{"formula": "zirconium titanium silicide (ZrTiSi4)", "sg": "P-1, #2", "case": "(010) surface, 15.1 Å film", "xc": "hybrid DFT (HSE06)", "average DOS within approximately ±0.2 eV of the Fermi level [states/eV per atom]": 0.240}
{"formula": "Au-Ag-Al compound Au8Ag3Al2", "sg": "Cmmm, #65", "case": "(010) surface, 7.5 Å film", "xc": "r²SCAN+SOC", "average DOS within approximately ±0.2 eV of the Fermi level [states/eV per atom]": 0.230}
{"formula": "La2AgCu", "sg": "P4/mmm", "case": "(110) surface, 5.2 Å film", "xc": "r²SCAN+SOC", "average DOS within approximately ±0.2 eV of the Fermi level [states/eV per atom]": 1.347}
{"formula": "Mn-Co compound MnCo", "sg": "Pmma, #51", "case": "(100) surface, 9.7 Å film", "xc": "DFT (r2SCAN)", "average DOS within approximately ±0.2 eV of the Fermi level [states/eV per atom]": 1.203}